We ran rev-vdW-DF2 on r²SCAN+rVV10 geometries on the reaction Si-O + H2O → Si-OH + H-O of one molecule with one Si-O bond in amorphous SiO2 structure of typical density obtained via bond-switching moves (at one 1.62 Å bond picked as typical, with the attacked Si bonded to 4 O, and the leaving O to 2 Si at an angle of 157° to the bond) (remark: barely checked against measurements; the glass is a bond-switching model; probably about 0.2 eV too low, to judge by coupled cluster on molecules) and found that its transition-state energy (relative to the free gas and the empty glass) is 1.56 eV and its activation barrier (from the molecule's lowest state beside the bond) is 1.83 eV.